Computed values

1. amorphous InGaZnO4 of low density (5.24 g/cm³), O atom (bonded to 2 In and 1 Ga; 2.53 Å from the defect) at an O vacancy (charge +2; the missing O was bonded to 2 In and 2 Zn; nearest metals In at 2.4 Å, Zn at 2.4 Å, Zn at 2.5 Å, In at 2.7 Å and Ga at 3.4 Å): r2SCAN meta-GGA (remark: not checked against measurements; a learned potential made the glass; without the cell's charged background, about 0.2 eV higher per unit of positive charge; with the core hole its sign may differ) ΔE_B(O 1s, initial state) with respect to the pristine-film O average 0.15 eV, initial-state O 1s core-level shift (CLS) from the same atom's binding energy in the pristine structure 0.56 eV